Calculated properties

1. Fe4Co2PdNi [P4mm], Ru substituting for Co (13-fold site), 25% Ru: DFT (PBEsol) largest spin moment on one atom 2.702 μB